* amorphous SiO2 with 4.1 OH groups/nm², C atom (in C4H12N, which has no bond to the surface; bonded to 3 H and C; 2.6 Å above the adsorbate-free surface's top heavy atom) of reacted HNEt2 (turned into C4H12N (with H from the slab, with no bond to the surface)), coverage 0.69 per nm²: r²SCAN ΔSCF on r²SCAN+rVV10 geometries (remark: not checked against measurements; one small patch, and a learned potential made the glass; the surface is metastable, as it has a lower form; other products may be lower) core-level C 1s binding-energy shift (relative to C bonded to 3 H and C in gaseous HNEt2) 0.77 eV, initial-state part of the C 1s shift (relative to C bonded to 3 H and C in gaseous HNEt2) 1.29 eV, final-state (screening) part of the C 1s shift (relative to C bonded to 3 H and C in gaseous HNEt2) -0.52 eV